Task: estimate the r2SCAN meta-GGA result for monoclinic Co3Ir2Si5 (C2/m, monoclinic).
Answer: minimum distance from Ir to its nearest neighbors 2.376 angstrom and longest Ir bond length in the first coordination shell 2.825 angstrom

Task: estimate the HSE06 hybrid DFT result for monoclinic IrAuS4 (P2/m, monoclinic).
Answer: minimum distance from Ir to its nearest neighbors 2.364 angstrom and longest Ir bond length in the first coordination shell 2.366 angstrom

Task: estimate the GGA-PBEsol result for monoclinic IrPtCo6Si4 (Pm, monoclinic).
Answer: minimum distance from Ir to its nearest neighbors 2.390 angstrom and longest Ir bond length in the first coordination shell 2.714 angstrom